Computed values

Task: estimate the r2SCAN meta-GGA result for intermetallic YIn₂Pb(212) surface (P4/mmm).
Answer: workfunction 3.8 eV

Task: estimate the r2SCAN meta-GGA result for intermetallic La₂Al₂Sn(100) surface (P4/mbm).
Answer: workfunction 3.0 eV

Q: What does GGA-PBEsol give for a (001) slab of V₂Al₅Ge₅ (vanadium aluminum germanide) (Cmcm)?
A: The workfunction is 4.7 eV.

Task: estimate the r2SCAN meta-GGA result for a (202̄1) slab of Zr₆O (zirconium oxide) (P3̄1m).
Answer: workfunction 3.2 eV

Q: What does GGA-PBEsol give for β-tantalum(001) surface (P4₂/mnm)?
A: The workfunction is 4.1 eV.
Experiment gives Ta (Im-3m) a work function of 4.15 eV (single crystal, (001) face).

Q: What does r²SCAN+rVV10 give for CsCl-type CaHg(211) surface?
A: The workfunction is 3.1 eV.

Task: estimate the r2SCAN meta-GGA result for the (111) surface of CeMoN2 (Pnma).
Answer: workfunction 2.9 eV

Task: estimate the r2SCAN meta-GGA result for the (11-22) surface of AlB2-type VB2 (P6/mmm).
Answer: workfunction 4.7 eV
In the lab, VB2 (P6/mmm) shows a work function of 3.98 eV (extrapolated to 0 K from linear high-temperature dependence).

Task: estimate the r2SCAN meta-GGA result for intermetallic Sr₂PdIn₆(202̄1) surface (P3̄m1).
Answer: workfunction 3.5 eV

Task: estimate the r2SCAN meta-GGA result for a (011̄5) slab of Sc₃N₂ (scandium nitride) (R3̄m).
Answer: workfunction 2.8 eV

Task: estimate the r²SCAN+rVV10 result for MoPt2-type VNi₂(015) surface (no spin).
Answer: workfunction 4.8 eV

Q: What does r²SCAN+rVV10 give for a (101) slab of Sc₅S₇ (scandium sulfide) (C2/m)?
A: The workfunction is 4.4 eV.

Task: estimate the r²SCAN+rVV10 result for intermetallic Mg₃Ni₂Al₉(001) surface (Immm) (no spin).
Answer: workfunction 4.0 eV

Task: estimate the r2SCAN meta-GGA result for the (110) surface of VMn (Pm-3m).
Answer: workfunction 4.5 eV

Q: What does r2SCAN meta-GGA give for a (211) slab of Th₂Ge (thorium germanide) (I4/mcm)?
A: The workfunction is 3.4 eV.

Q: What does r2SCAN meta-GGA give for Zr₆O₂N(101̄0) surface (P3̄1m)?
A: The workfunction is 3.1 eV.